When ordered LaSn0.5Ge0.5 in P2_1/m, #11 is calculated with r2SCAN, the absorption cross section per unit volume of a small sphere in water from 400 to 700 nm is 13 μm²/μm³ and the absorption cross section per unit volume of a small sphere in water from 700 to 1350 nm is 5.6 μm²/μm³.
When As2 Ca1 Pd1 in Cmcm, #63 is calculated with r2SCAN, the absorption cross section per unit volume of a small sphere in water from 400 to 700 nm is 23 μm²/μm³ and the absorption cross section per unit volume of a small sphere in water from 700 to 1350 nm is 7.3 μm²/μm³.